DFT results

CsNa3P4O12·4H2O (space group Imm2), (110) surface
functional: r²SCAN+rVV10
γ_surf: 0.4 J m-2

MgBeSe2 (space group I-42d)
functional: diffusion Monte Carlo on cohesion (with LDA's fixed nodes, against r²SCAN)
diffusion Monte Carlo correction to the cohesive energy: -0.08 eV per atom

alpha-quartz SiO2 (space group P3_221, no. 154)
functional: diffusion Monte Carlo on cohesion (with LDA's fixed nodes, against r²SCAN)
diffusion Monte Carlo correction to the cohesive energy: 0.09 eV per atom

AgMgGaSe3 (space group Cc, no. 9)
functional: r2SCAN meta-GGA
V/N: 25 Å3/atom